Computed values

| compound | symmetry | system | method | remark | theoretical band gap [eV] | experiment |
|---|---|---|---|---|---|---|
| Mg4NiZn3 | P4/mmm | - | GGA-PBEsol | - | 0.00 | - |
| H2InI2Br3 | P1 | - | HSE06+D3(BJ) | - | 3.48 | - |
| BiTeSe | C2/m | - | HSE | - | 0.66 | - |
| Sc2HfO2 | Immm | lattice parameters set to Sc2HfN2 values | HSE | - | 0.00 | - |
| CuGeBi | P3m1 | - | HSE | - | 0.00 | - |
| cubic ZnTe | - | strained +1.5% in shear between [001] and [110] | DD-r2SCANH | - | 2.44 | unstrained ZnTe (sphalerite, F-43m): band gap = 2.25 eV (at Γ) |
| ZrTiC2 | P4/mmm | - | HSE | - | 0.00 | - |
| body-centered tetragonal In | - | under uniaxial strain of +1.6% in the [110] direction | HISS | - | 0.00 | unstrained In (I4/mmm): band gap = 0 eV (a metal, no gap) |
| NaYIn2Cl6 | R3 | - | GGA-PBEsol | - | 3.56 | - |
| Ba2N2Cl | C2/c | - | HISS | doubtful: a missing or small moment may come from starting with too little spin, or none | 0.00 | - |
| Mg2ScTaO6 | R3 | (0001)-plane biaxial strain: +1.5%, cell clamped out of plane | GGA-PBEsol | - | 4.39 | - |
| B3AlP2As2 | R3m | - | HSE | - | 0.00 | - |
| V2TaNbC4 | Pmm2 | - | vdW-DF3-opt1 | - | 0.00 | - |
| Ni2STe | P-4m2 | - | PBEsol+DMFT | - | 0.00 | - |
| Zn5S4Te | R3m | at a pressure of 4.5 GPa | M06 | - | 1.82 | - |
| FeTaCSe2 | P3m1 | - | HSE06+D3(BJ) | - | 0.00 | - |
| SrB2PtO6 | R-3 | - | r2SCAN0 | - | 5.11 | - |
| Ba3Ga2WO9 | P-3m1 | lattice parameters set to Ba3In2WO9 values | HSE | - | 3.64 | - |
| Fe2Ga2S5 | P-3m1 | - | HSE | not the ground state | 1.68 | - |
| Mg2CdZnSe4 | Pmm2 | - | PBEsol+U | - | 1.62 | - |
| CoSi2 | I4/mcm | at a pressure of 6 GPa | optB88-vdW | - | 0.00 | - |
| Mg4SSe3 | Pm-3m | -1.6% uniaxial strain along [110] | DFT-LDA | - | 1.70 | - |
| SrPdH2 | R-3m | - | vdW-DF-cx | - | 0.87 | - |
| Be2Mg2Se3S | Cm | - | WC | - | 2.58 | - |